DFT results

## rhombohedral Al2InN5Sc2 (R-3m), -1.2% (0001) biaxial strain
PBEsol results
remark: without LO-TO splitting
highest phonon wavenumber at q = 0 (without LO–TO splitting): 725 cm^-1

## TaRu5Si4 (P4/mmm), +1.5% biaxial strain in the (110) plane
LDA results
density of states within about 0.2 eV of the Fermi energy: 0.379 states/eV per atom
⟨σ∥⟩ (tension positive): 5.661 GPa

## Heusler InPd2Ti
LAK results
mean atomic volume: 17.4 Å3/atom

## rhombohedral As3Se2 (R-3m)
HSE06 results
remark: doubtful: it relaxed to a cell whose proportions differ from the given one's by over 8%; without LO-TO splitting
highest phonon wavenumber at q = 0 (without LO–TO splitting): 297 cm^-1

## monoclinic Al2B2GaP5 (Cm), +3% [010] uniaxial strain
r2SCAN results
mean atomic volume: 16.9 Å3/atom

## Ba2TlSbO6 (I4/m)
HLE17 results
electron effective mass: 0.36 m0

## rhombohedral Hg2S2Te3Zn3 (R3m)
PBEsol results
mean atomic volume: 26.8 Å3/atom

## orthorhombic Cd2HgMgTe4 (Amm2)
PET-OMat-S+D3(BJ) (machine-learned potential) results
bulk modulus K: 38 GPa